Computed values

a-SiCN:H (39 at.% H, Si36N22C28H54), reaction Si-C + HBr → Si-Br + H-C of one molecule with one Si-C bond, at one 1.87 Å bond picked for a low product, with the attacked Si bonded to 1 H, 1 N and 2 C, and the leaving C to 4 Si at angles of 104°, 108° and 129° to the bond by transition-state theory on r²SCAN+rVV10 (remark: not checked against measurements; the glass is a bond-switching model; the highest of 2 saddles; no tunnelling or back reaction) -> log10 of the pre-exponential factor in s⁻¹ at 25 °C, including the zero-point contribution 12.8, log10 of the rate constant in s⁻¹ from the pre-reaction complex at 400 °C 2.0, log10 of the rate in s⁻¹, normalized per bond, at the equilibrium gas loading for 1 bar and 400 °C -1.4, log10 of the pre-exponential factor in s⁻¹ at 400 °C, including the zero-point contribution 12.1, log10 of the rate constant in s⁻¹ from the pre-reaction complex at 900 °C 6.1, log10 of the rate in s⁻¹, normalized per bond, at the equilibrium gas loading for 1 bar and 900 °C 1.7